Calculated properties

Hf4CuZnN2 (P-6m2) by PET-MAD-S 1.6 (machine-learned potential) → elastic constant C44 66.06 GPa, Poisson's ratio (Hill average) 0.268, longitudinal speed of sound in a polycrystal 4.507 km/s, transverse speed of sound in a polycrystal 2.537 km/s, elastic Debye temperature 340.3 K